Computed values

| crystal | space group | theory | result |
|---|---|---|---|
| Ir2La6Te3Se | C2/m | r²SCAN+rVV10 | average Bader volume per La atom 23.3 Å3; average Bader volume per Ir atom 34.3 Å3; average Bader volume per Te atom 42.2 Å3; average Bader volume per Se atom 33.8 Å3 |
| NbYRa2O6 | Fm-3m | r2SCAN meta-GGA | average Bader volume per Ra atom 25.4 Å3; average Bader volume per Y atom 12.0 Å3; average Bader volume per Nb atom 8.9 Å3; average Bader volume per O atom 14.0 Å3 |
| ZnZrMgSc | P4mm | r2SCAN meta-GGA | average Bader volume per Sc atom 14.5 Å3; average Bader volume per Mg atom 11.2 Å3; average Bader volume per Zr atom 29.6 Å3; average Bader volume per Zn atom 26.7 Å3 |
| Zn9Ni2Ca | P6/mmm | r2SCAN meta-GGA | average Bader volume per Ca atom 13.8 Å3; average Bader volume per Ni atom 13.3 Å3; average Bader volume per Zn atom 15.6 Å3 |
| C10H24BrN2NaO5 | C2 | r²SCAN+rVV10 | average Bader volume per Na atom 8.7 Å3; average Bader volume per C atom 7.9 Å3; average Bader volume per O atom 17.6 Å3; average Bader volume per N atom 7.3 Å3; average Bader volume per H atom 5.4 Å3; average Bader volume per Br atom 40.9 Å3 |
| CrLi3O4 | Pc | r²SCAN+U | average Bader volume per Li atom 3.0 Å3; average Bader volume per Cr atom 7.5 Å3; average Bader volume per O atom 16.6 Å3 |
| CdCuSm | P-62m | r2SCAN meta-GGA | average Bader volume per Sm atom 20.2 Å3; average Bader volume per Cu atom 20.3 Å3; average Bader volume per Cd atom 23.8 Å3 |
| MnCa3P3 | Imm2 | r2SCAN meta-GGA | average Bader volume per Ca atom 14.4 Å3; average Bader volume per Mn atom 12.9 Å3; average Bader volume per P atom 35.3 Å3 |
| SnIr2Y2 | Immm | r2SCAN meta-GGA | average Bader volume per Y atom 15.2 Å3; average Bader volume per Ir atom 26.6 Å3; average Bader volume per Sn atom 23.8 Å3 |
| Pr4Na5Ge4O16F | I-4 | r2SCAN meta-GGA | average Bader volume per Na atom 9.2 Å3; average Bader volume per Pr atom 16.5 Å3; average Bader volume per Ge atom 7.9 Å3; average Bader volume per O atom 16.4 Å3; average Bader volume per F atom 12.9 Å3 |
| Sc6PoO12 | R-3 | r2SCAN meta-GGA | average Bader volume per Sc atom 8.5 Å3; average Bader volume per Po atom 11.5 Å3; average Bader volume per O atom 13.3 Å3 |
| Cu4CoSc5 | P4/mmm | r2SCAN meta-GGA | average Bader volume per Sc atom 11.4 Å3; average Bader volume per Co atom 21.4 Å3; average Bader volume per Cu atom 22.1 Å3 |
| AlAcSeO6 | P312 | r2SCAN meta-GGA | average Bader volume per Al atom 3.2 Å3; average Bader volume per Ac atom 22.2 Å3; average Bader volume per Se atom 6.3 Å3; average Bader volume per O atom 13.7 Å3 |
| TiIn2NiO6 | R3 | r²SCAN+U | average Bader volume per Ni atom 9.0 Å3; average Bader volume per In atom 11.8 Å3; average Bader volume per Ti atom 6.9 Å3; average Bader volume per O atom 12.3 Å3 |
| Al7Ag2Zr3 | R-3m | r2SCAN meta-GGA | average Bader volume per Zr atom 17.3 Å3; average Bader volume per Ag atom 23.7 Å3; average Bader volume per Al atom 15.7 Å3 |
| InOF | Fddd | r2SCAN meta-GGA | average Bader volume per In atom 11.6 Å3; average Bader volume per O atom 12.7 Å3; average Bader volume per F atom 13.5 Å3 |
| ZrCuSrS3 | Cmcm | r2SCAN meta-GGA | average Bader volume per Sr atom 18.2 Å3; average Bader volume per Cu atom 12.2 Å3; average Bader volume per Zr atom 13.7 Å3; average Bader volume per S atom 25.7 Å3 |
| Y5Te4Se | I4/mmm | r²SCAN+rVV10 | average Bader volume per Y atom 17.4 Å3; average Bader volume per Te atom 39.8 Å3; average Bader volume per Se atom 33.6 Å3 |
| Ba5In4Po4S7 | Imm2 | r²SCAN+rVV10 | average Bader volume per Ba atom 27.9 Å3; average Bader volume per In atom 21.9 Å3; average Bader volume per Po atom 46.6 Å3; average Bader volume per S atom 33.3 Å3 |
| Sn4Cu4Er3 | Immm | r2SCAN meta-GGA | average Bader volume per Er atom 16.9 Å3; average Bader volume per Cu atom 16.1 Å3; average Bader volume per Sn atom 26.5 Å3 |
| Ti8GeBi2 | C2/m | r2SCAN meta-GGA | average Bader volume per Ti atom 14.8 Å3; average Bader volume per Ge atom 23.6 Å3; average Bader volume per Bi atom 28.7 Å3 |
| Sc2Zn4Al3 | Cmce | r2SCAN meta-GGA | average Bader volume per Sc atom 12.6 Å3; average Bader volume per Zn atom 21.2 Å3; average Bader volume per Al atom 13.9 Å3 |
| V17Zr2 | R-3m | r2SCAN meta-GGA | average Bader volume per Zr atom 15.6 Å3; average Bader volume per V atom 14.7 Å3 |
| PtRhRuNi | I-4m2 | r2SCAN meta-GGA | average Bader volume per Ni atom 10.1 Å3; average Bader volume per Ru atom 13.5 Å3; average Bader volume per Rh atom 13.7 Å3; average Bader volume per Pt atom 15.8 Å3 |
| Rh6BaGe3Si | P-6m2 | r2SCAN meta-GGA | average Bader volume per Ba atom 21.4 Å3; average Bader volume per Rh atom 16.7 Å3; average Bader volume per Ge atom 14.2 Å3; average Bader volume per Si atom 9.7 Å3 |
| FeMnBaF7 | C2/c | r²SCAN+U | average Bader volume per Ba atom 23.3 Å3; average Bader volume per Mn atom 10.0 Å3; average Bader volume per Fe atom 7.2 Å3; average Bader volume per F atom 13.5 Å3 |
| InAg2La | P63/mmc | r2SCAN meta-GGA | average Bader volume per La atom 23.1 Å3; average Bader volume per Ag atom 23.4 Å3; average Bader volume per In atom 26.4 Å3 |
| Ir3Zr2Hf | Immm | r2SCAN meta-GGA | average Bader volume per Hf atom 11.6 Å3; average Bader volume per Zr atom 13.2 Å3; average Bader volume per Ir atom 23.5 Å3 |
| ZrScP | P-62m | r2SCAN meta-GGA | average Bader volume per Sc atom 11.2 Å3; average Bader volume per Zr atom 19.1 Å3; average Bader volume per P atom 24.4 Å3 |
| ZnFe2O4 | P3m1 | r²SCAN+U | average Bader volume per Zn atom 10.4 Å3; average Bader volume per Fe atom 7.7 Å3; average Bader volume per O atom 12.4 Å3 |
| C12H34B12N4 | P-1 | r²SCAN+rVV10 | average Bader volume per C atom 9.6 Å3; average Bader volume per H atom 7.8 Å3; average Bader volume per B atom 6.6 Å3; average Bader volume per N atom 10.8 Å3 |
| AgCu3Pd2 | P4/mmm | r2SCAN meta-GGA | average Bader volume per Pd atom 15.8 Å3; average Bader volume per Cu atom 11.3 Å3; average Bader volume per Ag atom 16.0 Å3 |